Computed values

According to DFT (PBE), a Sb(Sn) center (next to 4 Sn) in Sn2SiGe3 in P3m1, trigonal (1 in 12) (remark: doubtful) has a lattice parameter c of 21.23 Å.